Calculated properties

Formula	Functional	Remark	n-type barrier height [eV]	p-type barrier height [eV]
CoSi2/Si(100) stack, with interfacial Ir	r2SCAN with HSE06 band edges	this method failed its lab check	0.68	0.44